{"compound": "slab model of the monoclinic ZrO₂ (010) surface (P21/c, free-standing, 6 cation layers)", "system": "bare 2×1 slab", "method": "r2SCAN+rVV10", "remark": "not checked against measurements", "mean cation q_Bader (cation layer 1 from the surface, two-face average) [e]": 2.62, "mean cation q_Bader (cation layer 2 from the surface, two-face average) [e]": 2.66, "mean cation q_Bader (cation layer 3 from the surface, two-face average) [e]": 2.67}